r²SCAN+rVV10//rev-vdW-DF2 gives SiH4(a) → SiH3(a) + H(a) on the Ru(10-11) facet (remark: not checked against measurements) a surface reaction energy ΔE, each adsorbate in its own cell of -1.18 eV.
ωB97M-V//r²SCAN+rVV10 gives the reaction O-SiMe2(NMe2)* + O → O-SiMe(NMe2)(CH2)* + OH (hydrogen abstraction by a radical; following O-H* + SiMe2(NMe2)2 → O-SiMe2(NMe2)* + HNMe2; the grafted Si is bonded to one O of the surface) on α-cristobalite SiO2(101) with 4.9 single Si-OH groups per nm² (in-plane supercell area 1.63 nm²) (remark: not checked against measurements) a ΔE_rxn from the separated reactants to the separated products of 0.35 eV and a reaction energy at the most stable site found, from separated reactants to separated products of 0.06 eV.
optB88-vdW//rev-vdW-DF2 gives surface decomposition of CH2CC* to CHCC* + H* on the Si termination of NiSi2(111) (remark: not checked against measurements) a surface reaction energy ΔE, each adsorbate in its own cell of 0.50 eV.
optB88-vdW//r²SCAN+rVV10 gives the reaction O-H* + HfCp(NMe2)3 → O-Hf(NMe2)3* + CpH (HfCp(NMe2)3 = (cyclopentadienyl)tris(dimethylamido)hafnium) on a-HfO2 (6.7 OH/nm²) (in-plane cell area 1.19 nm²) (remark: not checked against measurements; one patch of a glass that a learned potential made) an overall reaction energy, separated reactants to separated products (annealed surface) of -0.96 eV.
RPBE//rev-vdW-DF2 predicts that MoOCl3(a) → MoOCl2(a) + Cl(a) on the Mo(110) facet (remark: this method puts whole depositions too far uphill) has a surface reaction energy ΔE, each adsorbate in its own cell of -0.56 eV.
RPBE//r²SCAN+rVV10 predicts that the reaction C6H9* + H2O → hexyne + OH* at a full inhibitor layer of 3-hexyne (bound by hexyne → C6H9* + ½ H2; 2.7 per nm²) on pristine Cu(111) (in-plane cell area 1.48 nm²) (remark: r2SCAN+rVV10 missed its lab check on layers' densities and losses) has a final-state energy with products adsorbed, relative to reactants at infinite separation of -0.15 eV, a ΔE_rxn (separated reactants → separated products) of -0.78 eV and a reaction energy for desorption of the gaseous product of -0.64 eV.
optB88-vdW//rev-vdW-DF2 gives the reaction Mo(Cp)* → Mo(cyclo[CCHCHCHCH])* + H* on Si-terminated hexagonal MoSi2(10-11) (remark: this method puts whole depositions too far uphill) a surface reaction energy ΔE, each adsorbate in its own cell of 0.08 eV.
RPBE//rev-vdW-DF2 predicts that the elementary step W(CH2)* + * → W* + CH2* on W(110) (remark: this method puts whole depositions too far uphill) has a surface reaction energy ΔE, each adsorbate in its own cell of -0.43 eV.
rev-vdW-DF2 gives CH3CCH(ads) → CH2CCH(ads) + H(ads) on IrAl(110) with mixed Al/Ir termination (remark: not checked against measurements) a surface reaction energy ΔE, each adsorbate in its own cell of 0.04 eV.
rev-vdW-DF2//r²SCAN+rVV10 predicts that the reaction GaCl3(g) → GaCl2* + Cl* (dissociative adsorption) at two neighbouring rebonded atoms at a step's foot (bare Si and bare Si) on 2×1-reconstructed Si(001) with rebonded SB steps, otherwise H-terminated (in-plane supercell area 4.73 nm²) (remark: not checked against measurements) has an E_rxn (product vs. separated reactants) of -3.09 eV.
RPBE//r²SCAN+rVV10 predicts that the etch step (*N)2(*NH)Zr(NH2) + HCl(g) → (*N)2(*NH)ZrCl + NH3(g) (HCl replacing NH2; Zr in place of the reacting Si atom; the site also has a dative bond to *NH) on (0001)-oriented β-Si3N4 covered by NH2 and NH species at respective areal densities of 6.0 and 6.0 per nm² (A_cell = 1.50 nm²) (remark: not checked against measurements) has a ΔE (separated reactants → separated products) of -1.47 eV, a reaction energy before product desorption (relative to isolated reactants) of -1.55 eV and an energy required to desorb the volatile reaction product of 0.08 eV.
RPBE//rev-vdW-DF2 gives the dissociation of SiH3Cl* into SiH2Cl* and H* on the Si-terminated C54 TiSi2(111) surface precovered with 10.3 Cl atoms/nm² (slab cell with a surface area of 1.36 nm²) (remark: not checked against measurements; the surface itself rearranges; the layer rearranges into a lower form than its reference; an adsorbed state may be short-lived; the layer has a lower arrangement that the search missed; may include a further rebuilding of the surface) a surface reaction energy ΔE, each adsorbate in its own cell of 0.36 eV.
rev-vdW-DF2//r²SCAN+rVV10 gives the reaction O-H* + (O)2Zr(C5H5)(NMe2)* → (O)3Zr(C5H5)* + HNMe2 (later ligand exchange; following O-H* + ZrCp(NMe2)3 → O-Zr(C5H5)(NMe2)2* + HNMe2 and then O-H* + O-Zr(C5H5)(NMe2)2* → (O)2Zr(C5H5)(NMe2)* + HNMe2; the grafted Zr is bonded to three O of the surface) on hydroxylated monoclinic ZrO2(-111), with 4.5 bridging OH per nm² (1.33 nm² cell) (remark: not checked against measurements) a reaction energy to the separated products of 1.23 eV, an energy of reaction to the adsorbed products (desorption not included) of 0.33 eV and an energy cost of desorbing the gaseous product from the surface of 0.90 eV.
RPBE//rev-vdW-DF2 predicts that the reaction Ti(CH3CH(CH3)O)2* + H* → Ti(CH3CH(CH3)O)* + CH3CH(CH3)OH* on Al-terminated γ-TiAl(110) (remark: this method puts whole depositions too far uphill; may include the slab's own magnetism) has a surface reaction energy ΔE, each adsorbate in its own cell of 1.67 eV.
ωB97M-V//r²SCAN+rVV10 gives the reaction [C5HF6O2]* + MoO2Cl2 → Cl* + [C5HF6O2]MoO2Cl at a full inhibitor layer of hexafluoroacetylacetone (enol) (bound by Hhfac + OH* → C5HO2F6* + H2O; 2.7 per nm²), less one molecule per cell, on amorphous Al2O3 with 7.2 OH per nm² (1.11 nm² cell) (remark: not checked against measurements; one patch of a glass that a learned potential made; the slab has a lower form) a ΔE_rxn (separated reactants → separated products) of 1.02 eV.
optB88-vdW//rev-vdW-DF2 predicts that CH2NH2* -> CH2NH* + H* on IrSi(011) with Si termination, in the b < a < c setting (remark: not checked against measurements) has a surface reaction energy ΔE, each adsorbate in its own cell of 0.13 eV.
RPBE//r²SCAN+rVV10 predicts that the reaction SiMe2(NMe2)2 → C6H17N2Si* + H* (by C-H scission, on the surface's metal atoms; SiMe2(NMe2)2 = bis(dimethylamino)dimethylsilane) on pristine TiN(100) (in-plane cell area 1.16 nm²) (remark: not checked against measurements) has a final-state energy with products adsorbed, relative to reactants at infinite separation of 1.52 eV.
optB88-vdW//rev-vdW-DF2 gives the reaction (Cp)* → CHCHCHCHCH* on Si-terminated PtSi(011) (axes b < a < c) (remark: not checked against measurements) a surface reaction energy ΔE, each adsorbate in its own cell of 0.15 eV.
r²SCAN+rVV10//rev-vdW-DF2 gives IrF6* + BH2* → IrF5* + BH2F* on Ir(211) (remark: this method puts whole depositions too far uphill; a bond is so stretched that an adsorbate may be little more than its pieces) a surface reaction energy ΔE, each adsorbate in its own cell of -1.62 eV.
rev-vdW-DF2 gives the reaction Hf(Cp)* → Hf* + (Cp)* on Hf/N-terminated HfN(100) (remark: this method puts whole depositions too far uphill; the program warned about an electronic state) a surface reaction energy ΔE, each adsorbate in its own cell of 1.09 eV.
PBE0-D3(BJ) on r²SCAN+rVV10 geometries gives the reaction Si-O + HF → Si-F + H-O of one molecule with one Si-O bond in amorphous SiOₓ with x = 1.5 (modelled as Si44O66) (at one 1.63 Å bond picked as typical, with the attacked Si bonded to 3 O and 1 Si, and the leaving O to 2 Si at an angle of 146° to the bond) (remark: the same calculation in r2SCAN+rVV10 missed its lab check on reaction energies; the glass is a bond-switching model) an energy of reaction from the separated gas molecule and glass, negative when energetically favored of 0.30 eV.
RPBE//r²SCAN+rVV10 gives the reaction H(g) + H* → H2(g) (abstraction by a radical) at a surface Ge atom on H-covered Ge(001)-2×1 (in-plane supercell area 2.56 nm²) (remark: not checked against measurements) a ΔE_rxn from the separated reactants to the separated products of -1.62 eV, an energy of the adsorbed products relative to the separated reactants, before desorption of -1.62 eV and an energy cost of desorbing the gaseous product from the surface of 0.00 eV.
r²SCAN+rVV10//rev-vdW-DF2 predicts that the reaction C2H5* → C2H4* + H* on Ni/Si-terminated NiSi(111) (remark: not checked against measurements) has a surface reaction energy ΔE, each adsorbate in its own cell of -0.29 eV.
r²SCAN+rVV10//rev-vdW-DF2 gives the reaction Al(Me-amd)(C2H5)2* → Al(Me-amd)(C2H5)* + C2H5* on Al-terminated RuAl(100) (Me-amd: N,N'-dimethylacetamidinate) (remark: this method puts whole depositions too far uphill) a surface reaction energy ΔE, each adsorbate in its own cell of 0.49 eV.